CrTi2MoO8 (Imm2) / PBE / ΔEf -2.46 eV per atom
B2CO (I-4m2) / r2SCAN / net magnetic moment μ 0.00 Bohr magnetons per atom